Calculated properties

We ran transition-state theory on optB88-vdW//r²SCAN+rVV10 on bis(ethylcyclopentadienyl)ruthenium adsorbed on a full inhibitor layer of butylphosphonic acid (bound by BuPO3H2 + OH* → PC4H10O3* + H2O; 3.4 per nm²) on amorphous SiO2 with 4.1 OH per nm² (1.45 nm² cell, gas at 10 Pa) (remark: not checked against measurements; one patch of a glass that a learned potential made; the slab has a lower form; with estimated vibrations) and found that its log₁₀ of the equilibrium fractional surface coverage of the undissociated molecule at 250 °C, reactions excluded is -5.1.
When HfCl4 adsorbed on a full inhibitor layer of butyltrihydroxysilane (bound by Si(nBu)(OH)3 + NH2* → SiC4H11O3* + NH3; 3.4 per nm²), less one molecule per cell, on amorphous Si3N4 with 4.3 NH2 and 4.3 NH per nm² (1.16 nm² cell, gas at 10 Pa) is calculated with transition-state theory on r²SCAN+rVV10 (remark: not checked against measurements; one patch of a glass that a learned potential made; the reference layer relaxed to a lower form; the slab has a lower form; with estimated vibrations), the log₁₀ of the equilibrium fractional surface coverage of the undissociated molecule at 250 °C, reactions excluded is 0.0.